Calculated properties

According to DFT (r2SCAN), MgZnO2 [Pmc2_1] has an energy of formation of -2.25 eV per atom.

At the r2SCAN+rVV10 level, TiMo [Cmmm] (remark: doubtful: it includes the strain energy of another functional's geometry) shows an energy of formation of -0.07 eV per atom.

Experimentally, SnO2 (tetragonal, P42/mnm) has a formation enthalpy of -580.7 kJ/mol, or -2.006 eV/atom (298 K). According to DFT (PBE), SnO2 [P42/nmc] has an energy of formation of -1.28 eV per atom.

At the MACE-MPA-0+D3(BJ) (machine-learned potential) level, SrAl2B2O7 [R32] shows an energy of formation of -3.03 eV per atom.